1. Ag5Al4 (space group I4/mmm): r2SCAN DOS within ~0.2 eV of EF 0.334 states/eV per atom, ΔE relative to P1̄ 33.74 meV/atom
2. rhombohedral USrO₄: revTPSS hole conductivity effective mass (directional harmonic mean) 1.434 mₑ